Calculated properties

Crystal & Space group & Method & Mean atomic volume [Å³ per atom] \\
\hline
magnesium metaphosphate (MgP$_2$O$_6$) & P$\bar{3}$1m, trigonal & DFT-PBEsol & 8.7 \\